Calculated properties

We ran vdW-DF-C09 on the (10-10) Ca2HfIr3 surface (P63/mmc, #194) (thickness t = 14.7 Å) (remark: doubtful) and found that its density of states within about 0.2 eV of the Fermi energy is 0.652 states/eV per atom.
When the (001) orthorhombic NiSi surface (Pnma, #62) (thickness t = 5.5 Å) is calculated with HSE06 hybrid DFT, the density of states within about 0.2 eV of the Fermi energy is 0.377 states/eV per atom.
We ran HSE06 hybrid DFT on Pt2Au2Cu3 (P-1, #2) and found that its density of states within about 0.2 eV of the Fermi energy is 0.276 states/eV per atom.
We ran vdW-DF-C09 on PdNiAuIn2 (P3m1, #156) and found that its density of states within about 0.2 eV of the Fermi energy is 0.485 states/eV per atom.